Calculated properties

| compound | space group | case | method | remark | result |
|---|---|---|---|---|---|
| Al<sub>3</sub>In<sub>2</sub>AsSb<sub>4</sub> | No. 8 | neutral antimony-on-aluminum antisite defect (Sb<sub>Al</sub>) (site 2 of 3), 30 atoms per supercell | PBE | doubtful | net magnetic moment of the simulation cell (spin only) 0.220 Bohr magnetons; max. atomic spin moment m<sub>s</sub> 0.017 Bohr magnetons |
| ZrHf<sub>3</sub>O<sub>8</sub> | No. 38 | neutral hafnium vacancy (V<sub>Hf</sub>) (site 2 of 2), 24-atom cell, chemical potentials of the pure elements | r²SCAN | doubtful: it includes the strain energy of another functional's geometry | E<sub>f</sub> 17.12 eV |
| Nb<sub>2</sub>LiNaO<sub>6</sub> | No. 146 | neutral sodium-on-lithium antisite defect (Na<sub>Li</sub>), 40-atom cell, chemical potentials of the pure elements | PBEsol | - | E<sub>f</sub> 0.38 eV |
| ZnMgSr<sub>4</sub>N<sub>4</sub> | No. 65 | neutral strontium vacancy (V<sub>Sr</sub>) (site 2 of 2), 30 atoms per supercell | r2SCANh | doubtful | net magnetic moment of the simulation cell (spin only) 2 Bohr magnetons |
| 211 MAX phase AlZr<sub>2</sub>C | - | - | PBE | doubtful: it includes the strain energy of another functional's geometry | formation energy per atom -0.72 eV atom⁻¹ |
| Sn<sub>2</sub>Ge<sub>4</sub>Se<sub>3</sub>Te<sub>3</sub> | No. 8 | - | SevenNet-l3i5 (machine-learned potential) | without LO-TO splitting | maximum zone-center phonon frequency (no LO-TO splitting) 177 cm⁻¹ |
| InMnNi<sub>2</sub> | No. 225 | (110) slab, d<sub>slab</sub> = 6.3 Å | RPBE | - | work function φ 4.20 eV |
| NiSi | - | (001)-oriented film, about 9 Å thick, with iridium in place of the outermost nickel | r²SCAN | - | work function φ 4.88 eV |
| MoTa | - | (010)-oriented film, around 9 Å thick, {110} surface in the parent cubic setting, substitutional Ti on the outermost Ta sites | LDA | - | electronic DOS in a window of about ±0.2 eV centered on the Fermi energy 1.200 states/eV per atom |
| Ga2AlN2P | Cm | - | PBEsol | - | lattice constant a 17.65 angstrom; b-axis lattice constant 3.377 angstrom; length of lattice vector c 5.574 angstrom |
| Bi<sub>2</sub>SbAsS<sub>4</sub>I<sub>4</sub> | No. 6 | - | PBE+D3 | doubtful | orientationally averaged effective hole mass (harmonic average) 0.855 m₀ |
| In2GaAlO6 | R3 | - | vdW-DF-cx | - | theoretical width of the largest electronic gap close to E<sub>F</sub> 2.170 eV; theoretical gap between the highest occupied and lowest unoccupied levels 2.170 eV |
| HgCd<sub>2</sub>S<sub>2</sub>Se | No. 156 | neutral cadmium vacancy (V<sub>Cd</sub>) (next to 1 S and 3 Se), 24-atom cell, chemical potentials of the pure elements | PBE | - | E<sub>f</sub> 3.27 eV |
| MgZn2S2Se | I-4m2 | (100) surface, 4.0 Å film | GLLB-SC | - | theoretical bandgap 4.68 eV |
| In<sub>5</sub>P<sub>3</sub>As<sub>2</sub> | No. 160 | (11-20) slab, d<sub>slab</sub> = 6.3 Å | PBEsol+D3(BJ) | - | conduction band minimum below the vacuum level 4.56 eV |
| pyrite-type AuSb<sub>2</sub> | - | silicon at the antimony position (Si<sub>Sb</sub>), substitution level 1/16 | PBEsol | - | lattice constant a 6.626 angstrom; average of the 4 shortest interatomic distances from the doping site 2.584 angstrom; volume change per atom -2.061 % |
| Ge<sub>2</sub>Si<sub>3</sub> | No. 160 | - | r²SCAN | - | theoretical width of the largest electronic gap close to E<sub>F</sub> 0.791 eV; theoretical gap between the highest occupied and lowest unoccupied levels 0.791 eV |
| NbSSe | No. 187 | neutral niobium vacancy (V<sub>Nb</sub>) (site 3 of 3), 36 atoms per supercell | PBE+D3(BJ) | - | electronic DOS in a window of about ±0.4 eV centered on the Fermi energy 0.698 states/eV per atom |
| CaBAs | No. 12 | (010) slab, d<sub>slab</sub> = 3.6 Å | r²SCAN | doubtful | electronic DOS in a window of about ±0.2 eV centered on the Fermi energy 0.902 states/eV per atom |
| ScVGe4 | F222 | (110) surface, 4.3 Å film | LDA | - | work function φ 4.20 eV |
| La2S3 | Pnma | (010) surface, 8.2 Å film | revPBE+D3 | - | ionisation energy 4.67 eV |
| zinc-blende SiGe | - | - | PBEsol | - | compression modulus 81 GPa |
| Sn<sub>6</sub>SiGeO<sub>16</sub> | No. 71 | - | MACE-MPA-0 (machine-learned potential) | - | G<sub>H</sub> 98.44 GPa; Young's modulus (Voigt–Reuss–Hill average) 251.2 GPa; maximum phonon frequency at Γ (simulation cell) 741.8 cm⁻¹; excess enthalpy over a mechanical mixture of Cmmm Sn<sub>3</sub>GeO<sub>8</sub> and Cmmm Sn<sub>3</sub>SiO<sub>8</sub> 2.269 meV atom⁻¹ |
| CuZrSiAs | No. 129 | nickel at the silicon position (Ni<sub>Si</sub>), with 12.5% nickel | PBEsol | - | electronic DOS in a window of about ±0.4 eV centered on the Fermi energy 0.255 states/eV per atom |